Formula; Space group; System; Method; Remark; Bulk modulus K [GPa]
yttrium manganese osmium silicide (Y2Mn3OsSi4); P-4m2; -; PET-OMat-S (machine-learned potential); -; 137
AuIn3P2Te2; P-4m2; -; DFT-PBEsol; -; 58
Cu2RhAl3; P4/mmm; -; PET-OMAD-S (machine-learned potential); -; 141
NbMnPtAl; F-43m; -; DFT (r2SCAN); doubtful: the cell is unstable against strain in DFT; 147
iron aluminum germanide (Fe3Al2Ge); P-3m1; -; DFT (LDA); -; 217
K2PdH3Cl; Amm2; -; PET-MAD-S 1.6 (machine-learned potential); -; 12
CuSbSeTe; R-3m; -; PET-OMat-S+D3(BJ) (machine-learned potential); -; 43
ordered Ge0.2Si0.8; I4_1/amd; -; hybrid DFT (HSE06); -; 93
titanium phosphide (Ti7P3); P6_3mc; -; PET-OMat-S (machine-learned potential); -; 139
InGeP; R3m; -; PET-OMat-S (machine-learned potential); -; 33
NiAs-type NbS; P6_3/mmc; optimized from the NiAs prototype; PET-MAD-S 1.6 (machine-learned potential); -; 165
copper bismuth sulfide (Cu3BiS4); P-43m; -; MACE-MPA-0 (machine-learned potential); -; 59
V-Cr-Rh-Ni compound VCr5RhNi; Pmm2; -; PET-OMat-S (machine-learned potential); -; 211
LiO2I; Cmcm; -; rev-vdW-DF2; -; 35
Co-Ni-Cu compound Co2NiCu3; P3m1; -; EAM (force field); -; 141
Ru2Ni2Cu2AlGa; P4mm; -; PET-OMat-S (machine-learned potential); -; 179
Ag-Pt compound Ag7Pt; C2/m; -; DFT-PBEsol; -; 135
lithium actinium antimonide (Li3AcSb2); P-3m1; in the Li3AcBi2 lattice; SevenNet-l3i5 (machine-learned potential); -; 29
Mg2Cd3S4Te; R3m; -; PET-OMat-S (machine-learned potential); -; 48
Nb-Fe-Ni compound NbFe2Ni5; I4/mmm; -; DFT-PBEsol; -; 217
CsMg4SbAs2; P4/mmm; -; hybrid DFT (HSE06); -; 26
Ti-Rh-Pt compound Ti5Rh4Pt; P4/mmm; -; PET-OMat-S (machine-learned potential); -; 184
Mo2FePt9; P4/mmm; on the lattice of Cr2FePt9; DFT-PBEsol; doubtful; 318
Ta2CuCS2; P3m1; -; DFT (r2SCAN); -; 170